First-principles data

Q: What does WC give for Tl2Ga2SeTe3 in No. 65 (remark: doubtful: it includes the strain energy of another functional's geometry)?
A: The energy difference ΔE with respect to the Fmm2 ordered configuration is -0.357 meV atom⁻¹.